First-principles data

RhRb3H6 (Fm-3m), substitutional Sr impurity at the Rb site (6-fold site), substituted fraction x = 1/12 by DFT-HSE06 (remark: doubtful) → net spin moment of the cell 0.000 μB, largest spin moment on one atom 0.000 μB
TaBiO4 (P-1), substitutional C impurity at the O site (site 2 of 8), C doping level: 6.25% by DFT-r2SCAN → net spin moment of the cell 2 μB
BaP2O4H4 (Ccce), substitutional Cl impurity at the O site, substituted fraction x = 1/16 by rVV10 → net spin moment of the cell 1 μB, largest spin moment on one atom 0.153 μB
Hg2Zn2Se3Te (P-4m2), neutral F interstitial, 32-atom cell by r2SCAN+D3(BJ)-ATM (remark: doubtful) → net spin moment of the cell 0.179 μB, largest spin moment on one atom 0.107 μB
cotunnite (PbCl2) (Pnma), Tl substituting for Pb, 1 in 8 by DFT (LDA) (remark: doubtful: the moment doesn't fit the electron count, so bands are partly filled on this k-mesh) → net spin moment of the cell 0.806 μB, largest spin moment on one atom 0.223 μB
ULi4O5 (I4/m), substitutional P impurity at the O site (next to 5 Li and 1 U), substituted fraction x = 1/20 by r2SCANh → net spin moment of the cell 1 μB, largest spin moment on one atom 0.364 μB
ZrS3 (P2_1/m), substitutional In impurity at the Zr site, substituted fraction x = 1/8 by r2SCAN+D3(BJ) → net spin moment of the cell 0.999 μB, largest spin moment on one atom 0.159 μB
RuLaBa2O6 (R-3), substitutional Li impurity at the Ru site, substituted fraction x = 1/4 by DFT-PBEsol (remark: not the ground state; doubtful: the moment doesn't fit the electron count, so bands are partly filled on this k-mesh) → net spin moment of the cell 8.896 μB, largest spin moment on one atom 1.247 μB
CuSiO3 (Pmma), substitutional Ti impurity at the Si site, Ti doping level: 25% by PBEsol+SOC (remark: not the ground state) → net spin moment of the cell 3.994 μB, largest spin moment on one atom 0.621 μB, largest orbital moment on one atom, in size 0.066 μB
BiRhBr6, neutral Bi vacancy in a sheet, 32-atom cell by vdW-DF2 → net spin moment of the cell 3 μB, largest spin moment on one atom 0.330 μB
AlPSe3 (C2/m), neutral Se vacancy (next to 2 Al and 1 P), 30-atom cell by PBEsol+D3 (remark: doubtful: the moment doesn't fit the electron count, so bands are partly filled on this k-mesh) → net spin moment of the cell 1.001 μB, largest spin moment on one atom 0.641 μB
Rb2TeO2F4 (I4/m), neutral Rb vacancy, 36-atom supercell by DFT-PBEsol → net spin moment of the cell 1 μB, largest spin moment on one atom 0.129 μB
delafossite AlCuO2 (R-3m), substitutional Fe impurity at the Cu site, Fe doping level: 25% by DFT-HSE06 → net spin moment of the cell 3 μB
TiNa2TeO6 (R3), neutral Te vacancy, 40-atom supercell by DFT-r2SCAN → net spin moment of the cell 6 μB, largest spin moment on one atom 0.896 μB
Tl2SrBaI6 (R3), neutral antisite Sr on the Tl sublattice (site 2 of 2), 30-atom supercell by WC → net spin moment of the cell 1 μB, largest spin moment on one atom 0.105 μB
MgCaLi2Cl6 (R3), substitutional Cu impurity at the Ca site, substituted fraction x = 1/4 by r2SCAN+rVV10 → net spin moment of the cell 1 μB, largest spin moment on one atom 0.596 μB
GaYO3 (C2/c), substitutional Cl impurity at the O site (site 1 of 3), substituted fraction x = 1/24 by TM → net spin moment of the cell 1 μB, largest spin moment on one atom 0.181 μB
Fe2EuBaO5 (P4/mmm), neutral O vacancy (site 2 of 2), 36-atom supercell by HISS (remark: not the ground state) → net spin moment of the cell 58 μB, largest spin moment on one atom 5.951 μB
InNH5OF4 (P-1), neutral F vacancy (site 4 of 4), 24-atom supercell by DFT-PBEsol → net spin moment of the cell 0.978 μB, largest spin moment on one atom 0.233 μB
Al2NaKSi2 (P4mm), neutral Al vacancy, 48-atom supercell by r2SCAN+D4 (remark: doubtful: the moment doesn't fit the electron count, so bands are partly filled on this k-mesh) → net spin moment of the cell 0.502 μB, largest spin moment on one atom 0.052 μB
CsAgZrF6 (P312), neutral H interstitial, 27-atom cell by TASK → net spin moment of the cell 1 μB, largest spin moment on one atom 0.269 μB
NbTa2K3O9 (Cmmm), neutral F interstitial defect, 30-atom supercell by DFT-PBEsol → net spin moment of the cell 1 μB, largest spin moment on one atom 0.579 μB
Ga3NPAs (P3m1), neutral P vacancy (site 1 of 2), 48-atom supercell by DFT-PBEsol (remark: doubtful) → net spin moment of the cell 0.333 μB, largest spin moment on one atom 0.031 μB
AlScO3 perovskite, substitutional Ag impurity at the Al site, substituted fraction x = 1/8 by HLE17 → net spin moment of the cell 2 μB, largest spin moment on one atom 0.651 μB